Computed values

compound	space group	case	method	remark	result
triclinic C4H8O2N4	P-1	-	HSE06+D3	-	calculated band-gap energy 3.02 eV
rhombohedral GaMgBr3	R-3	-	HSE06 hybrid DFT	-	calculated band-gap energy 3.84 eV
monoclinic Na5HP2O8	Cm	-	r2SCAN meta-GGA	-	magnetization M 0.00 μB per atom
tetragonal CuBaSF	P4/nmm	-	r2SCAN meta-GGA	-	D_calc 5.51 g/cm^3; cohesive energy Ec 4.72 eV per atom
hexagonal MoTaSe4	P-6m2	-	r2SCAN meta-GGA	-	largest site-resolved magnetic moment 0.38 Bohr magnetons; magnetization 0.07 T; magnitude of the spin polarisation of the Fermi-level density of states 34 %; E(lowest non-FM order) − E(FM) 0.0 meV per magnetic atom
CaTi4N5	R-3m	-	isotropic Eliashberg theory in r2SCAN	-	Tc (isotropic Migdal–Eliashberg) 11.1 K
trigonal Tl3ZnTb2	P3m1	-	r2SCAN meta-GGA	4f levels left out	calculated band-gap energy 0.00 eV
Li4TiAl2	I4/mmm	-	r2SCAN meta-GGA	-	average volume per atom 17.4 Å³ per atom
Na2AuBi	Cmcm	temperature: 600, carriers: electrons, doping: 19	AMSET in r2SCAN with spin-orbit coupling	-	AMSET-predicted Seebeck coefficient α at 600 K for 10¹⁹ cm⁻³ electron doping -265 uV/K
K2Zn6O7	C2/m	-	r2SCAN meta-GGA	-	magnetization M 0.00 μB per atom
orthorhombic RuNiLiGe	Pnma	-	r2SCAN meta-GGA	-	rms Fermi velocity 5.09 10⁵ m/s; largest plasma frequency divided by the smallest 1.11
Ti6C2O	P-31m	-	isotropic Eliashberg theory in PBEsol	-	Tc (isotropic Migdal–Eliashberg) 5.2 K
rhombohedral Pt2RbSe3	R-3m	-	r2SCAN+rVV10	-	magnetization M 0.00 μB per atom
cubic Ra2LiNaF6	Fm-3m	-	r2SCAN+rVV10	-	magnetization M 0.00 μB per atom
TaGe2	P6222	-	linear response in PBEsol	-	electron-phonon coupling constant 0.54
orthorhombic HgCuSeCl	Pbam	-	r2SCAN+D4, averaged at 300 K	-	direction-averaged hole mass 1.00 m_e
orthorhombic Ga4Er	Imma	-	r2SCAN meta-GGA	-	D_calc 8.13 g/cm^3; ΔE vs. competing phases 28 meV atom⁻¹; density of states at the Fermi level 0.31 per eV per atom
tetragonal SnPt3Ni3Te2	I4mm	-	a learned potential, harmonic, on a structure that the potential relaxed and DFT didn't	-	MLIP-predicted lowest ω_opt(Γ) (< 0 if imaginary) 45 cm-1; ω_max(Γ) (MLIP, no LO-TO splitting) 234 cm-1; lowest phonon frequency at cell-doubling wavevectors from a machine-learning potential (negative if imaginary) 20 cm-1; MLIP minimum phonon frequency ω_min (negative if imaginary, otherwise 0) 0 cm-1; upper limit of the phonon spectrum predicted by an ML potential 234 cm-1; average vibrational frequency calculated with a machine-learned force field 134 cm-1
SnGeI4	P2/c	-	HSE06 hybrid DFT	-	calculated direct band gap 1.93 eV; calculated energy gap including spin-orbit interaction 1.63 eV
Ac2O2Te	I4/mmm	-	r2SCAN+rVV10	-	calculated direct band gap 2.74 eV
rhombohedral SnF3	R-3	-	r2SCAN+rVV10	-	ΔHf -2.61 eV per atom
Nd3Bi7	Cmmm	-	PBEsol, quasi-harmonic to first order	-	average linear thermal expansion coefficient from 300 to 1000 K calculated with PBEsol 16.9 ppm/°C; PBEsol coefficient of linear thermal expansion (CLTE) at 300 K, averaged over the three axes 16.7 ppm/°C; Grüneisen γ (PBEsol, 300 K) 2.07
orthorhombic PtK3Ge4	Pmmn	-	r2SCAN meta-GGA	-	average volume per atom 29.5 Å³ per atom
trigonal Al3MgTe4I	P3m1	carriers: electrons	derived from a calculation of masses (PBEsol's bands fitted to HSE06's, with spin-orbit coupling)	-	limited electron density-of-states effective mass (HSE06) 1.69 m_e